Calculated properties

According to r2SCAN, Mg3TaPt12 intermetallic in P4/mmm has a cell volume per atom of 15 Å3/atom.